Compound & System & Theory & Remark & Result \\
\hline
low-density a-InGaZnO$_4$ (ρ = 4.75 g/cm³) & Zn atom (bonded to 4 O; 2.13 Å from the defect) at an O vacancy holding one H (charge -1; as H on metal; the missing O was bonded to 1 Ga and 3 Zn; nearest metals Ga at 1.7 Å, Zn at 1.8 Å, Zn at 2.1 Å, Ga at 3.7 Å and In at 3.7 Å) & LAK on r²SCAN geometries & such values missed their lab check; a learned potential made the glass; it may ionize in a larger cell; metals trap two of the electrons, and in HSE06 such forms are almost never as stable as charge +1 & quadrupole coupling C_Q of ⁶⁷Zn 23.7 MHz \\
amorphous oxide with a metal composition of In:Ga:Zn = 3:2:1 & Zn atom (bonded to 5 O; to 4 O without the defect; 2.34 Å from the defect) at interstitial H (charge -1; as a hydroxyl; nearest metals Zn at 2.3 Å, Ga at 2.5 Å, In at 2.7 Å, In at 2.7 Å and In at 2.7 Å) & LAK on r²SCAN geometries & such values missed their lab check; a learned potential made the glass; it may ionize in a larger cell; metals trap two of the electrons, and in HSE06 such forms are almost never as stable as charge +1; includes a lasting rearrangement of the glass & quadrupole coupling C_Q of ⁶⁷Zn 15.1 MHz \\
non-crystalline In-Zn oxide of metal composition In:Zn = 1:3 & Zn atom (bonded to 4 O at 1.93 to 2.08 Å), defect-free, quenched sample 2 & LAK on r²SCAN geometries & such values missed their lab check; a learned potential made the glass; the sign means little, as η is near 1 & quadrupole coupling C_Q of ⁶⁷Zn -21.3 MHz \\
non-crystalline Ga-Zn oxide of metal composition Ga:Zn = 1:2 & Zn atom (bonded to 5 O; 3.98 Å from the defect) at an O vacancy holding one H (charge +1; as H on metal; the missing O was bonded to 4 Zn; nearest metals Zn at 1.8 Å, Zn at 2.0 Å, Zn at 2.5 Å, Zn at 3.0 Å and Ga at 3.0 Å) & HSE06 on r²SCAN geometries & such values missed their lab check; a learned potential made the glass & quadrupole coupling C_Q of ⁶⁷Zn 28.2 MHz \\
amorphous oxide with a metal composition of In:Ga:Zn = 1:2:1 & Zn atom (bonded to 4 O; 2.49 Å from the defect) at an O vacancy holding two H (charge +2; as one H on metal and a hydroxyl; the missing O was bonded to 1 In, 2 Ga and 1 Zn; nearest metals Zn at 1.8 Å, In at 2.0 Å, Ga at 2.4 Å, Ga at 2.8 Å and Ga at 3.2 Å) & LAK on r²SCAN geometries & such values missed their lab check; a learned potential made the glass; includes a lasting rearrangement of the glass & quadrupole coupling C_Q of ⁶⁷Zn 14.4 MHz \\
amorphous oxide with a metal composition of In:Ga:Zn = 2:1:2 & Zn atom (bonded to 4 O; 3.63 Å from the defect) at an O vacancy (charge +2; the missing O was bonded to 2 In and 1 Zn; nearest metals In at 2.3 Å, In at 2.4 Å, Zn at 2.8 Å, In at 2.8 Å and In at 3.1 Å) & LAK on r²SCAN geometries & such values missed their lab check; a learned potential made the glass; the sign means little, as η is near 1 & quadrupole coupling C_Q of ⁶⁷Zn 25.8 MHz \\
amorphous oxide with a metal composition of In:Ga:Zn = 2:1:1 & Zn atom (bonded to 4 O; 3.88 Å from the defect) at interstitial H (charge -1; as H on metal; nearest metals Zn at 1.6 Å, Ga at 1.8 Å, In at 3.0 Å, In at 3.2 Å and Zn at 3.3 Å) & r²SCAN & such values missed their lab check; a learned potential made the glass; usually not the lowest form at this charge & quadrupole coupling C_Q of ⁶⁷Zn -15.1 MHz; field-gradient asymmetry η 0.59 \\
amorphous oxide with a metal composition of In:Ga:Zn = 1:1:4 & Zn atom (neighbours O at 1.91, 1.94 and 1.97 Å; H at 1.67 Å; nearest metal Zn at 2.82 Å; 1.67 Å from the defect) at an O vacancy holding two H (charge +2; as one H on metal and a hydroxyl; the missing O was bonded to 1 In and 3 Zn; nearest metals Zn at 1.9 Å, Zn at 2.0 Å, Zn at 2.4 Å, In at 2.6 Å and Ga at 3.1 Å) & HSE06 on r²SCAN geometries & such values missed their lab check; a learned potential made the glass & quadrupole coupling C_Q of ⁶⁷Zn 6.5 MHz; field-gradient asymmetry η 0.50 \\